Calculations on LaTm3S6 in P21/m with r2SCAN yield a modulus of rigidity (G) of 38.8 GPa, a modulus of elasticity of 100 GPa, a Poisson's ratio of 0.29, a crystallographic density D$_{x}$ of 5.99 g/cm^3, a bulk modulus B of 79.0 GPa and an A^U of 0.20. With r2SCAN+rVV10, we obtain for C$_{13}$H$_{16}$BNO$_{2}$ in C2/c a modulus of rigidity (G) of 3.4 GPa, a modulus of elasticity of 8.9 GPa, a Poisson's ratio of 0.32, a crystallographic density D$_{x}$ of 1.23 g/cm^3, a bulk modulus B of 7.7 GPa and an A^U of 3.7. Calculations on Hf$_{6}$ZnIn in P4/mmm with r2SCAN yield a modulus of rigidity (G) of 61.0 GPa, a modulus of elasticity of 154 GPa, a Poisson's ratio of 0.27, a crystallographic density D$_{x}$ of 12.6 g/cm^3, a bulk modulus B of 110 GPa and an A^U of 0.25. With r2SCAN, we obtain for Sc4GeSbTe2 in P2/m a modulus of rigidity (G) of 44.2 GPa, a modulus of elasticity of 110 GPa, a Poisson's ratio of 0.24, a crystallographic density D$_{x}$ of 5.33 g/cm^3, a bulk modulus B of 69.9 GPa and an A^U of 0.48. Calculations on V$_{6}$MoMn in P4/mmm with r2SCAN yield a modulus of rigidity (G) of 35.5 GPa, a modulus of elasticity of 98.6 GPa, a Poisson's ratio of 0.39, a crystallographic density D$_{x}$ of 7.12 g/cm^3, a bulk modulus B of 147 GPa and an A^U of 5.1. In the lab, Ti3SnC2 (P63/mmc) shows a Young's modulus of 245 GPa (312 MAX phase, polycrystal, 3 mN load, grains in multiphase sample, histogram peak, nanoindentation) and a density of 5.95 g/cm³ (theoretical density from lattice parameters). Calculations on 312 MAX phase Ti$_{3}$SnC$_{2}$ with r2SCAN yield a modulus of rigidity (G) of 123 GPa, a modulus of elasticity of 297 GPa, a Poisson's ratio of 0.21, a crystallographic density D$_{x}$ of 5.97 g/cm^3, a bulk modulus B of 170 GPa and an A^U of 0.02. With r2SCAN+rVV10, we obtain for Eu$_{5}$Bi$_{3}$ in P6$_{3}$/mcm a modulus of rigidity (G) of 24.3 GPa, a modulus of elasticity of 59.4 GPa, a Poisson's ratio of 0.22, a crystallographic density D$_{x}$ of 8.34 g/cm^3, a bulk modulus B of 34.0 GPa and an A^U of 0.20. Calculations on Ca$_{2}$AgSi in R3m with r2SCAN+rVV10 yield a modulus of rigidity (G) of 16.5 GPa, a modulus of elasticity of 41.8 GPa, a Poisson's ratio of 0.27, a crystallographic density D$_{x}$ of 3.04 g/cm^3, a bulk modulus B of 25.9 GPa and an A^U of 2.6. Calculations on Y$_{4}$Rh$_{3}$Ag in P4/mmm with r2SCAN yield a modulus of rigidity (G) of 33.2 GPa, a modulus of elasticity of 89.5 GPa, a Poisson's ratio of 0.35, a crystallographic density D$_{x}$ of 7.66 g/cm^3, a bulk modulus B of 99.4 GPa and an A^U of 0.15. Calculations on thulium nickel borocarbide in I4/mmm with r2SCAN yield a modulus of rigidity (G) of 83.5 GPa, a modulus of elasticity of 220 GPa, a Poisson's ratio of 0.32, a crystallographic density D$_{x}$ of 8.44 g/cm^3, a bulk modulus B of 202 GPa and an A^U of 0.58. With r2SCAN, we obtain for Ca3Au4Bi in R-3m a modulus of rigidity (G) of 17.9 GPa, a modulus of elasticity of 48.5 GPa, a Poisson's ratio of 0.36, a crystallographic density D$_{x}$ of 9.85 g/cm^3, a bulk modulus B of 56.1 GPa and an A^U of 0.69. With r2SCAN, we obtain for ScZr$_{2}$Zn$_{5}$ in I4/mmm a modulus of rigidity (G) of 42.4 GPa, a modulus of elasticity of 112 GPa, a Poisson's ratio of 0.32, a crystallographic density D$_{x}$ of 6.76 g/cm^3, a bulk modulus B of 101 GPa and an A^U of 2.0. With r2SCAN, we obtain for CaLaNi$_{4}$In$_{2}$ in Pmm2 a modulus of rigidity (G) of 34.6 GPa, a modulus of elasticity of 90.3 GPa, a Poisson's ratio of 0.30, a crystallographic density D$_{x}$ of 7.16 g/cm^3, a bulk modulus B of 76.0 GPa and an A^U of 2.3. With r2SCAN+U, we obtain for K$_{4}$Mg$_{3}$VF$_{12}$ in Im$\bar{3}$m a modulus of rigidity (G) of 47.3 GPa, a modulus of elasticity of 118 GPa, a Poisson's ratio of 0.25, a crystallographic density D$_{x}$ of 3.25 g/cm^3, a bulk modulus B of 77.9 GPa and an A^U of 0.14. With r2SCAN, we obtain for Zr$_{3}$Mn$_{2}$Al in P4/mmm a modulus of rigidity (G) of 53.7 GPa, a modulus of elasticity of 135 GPa, a Poisson's ratio of 0.26, a crystallographic density D$_{x}$ of 5.97 g/cm^3, a bulk modulus B of 92.0 GPa and an A^U of 0.60. With r2SCAN+rVV10, we obtain for AgSc5Se8 in F-43m a modulus of rigidity (G) of 17.6 GPa, a modulus of elasticity of 48.6 GPa, a Poisson's ratio of 0.38, a crystallographic density D$_{x}$ of 4.57 g/cm^3, a bulk modulus B of 66.7 GPa and an A^U of 0.69.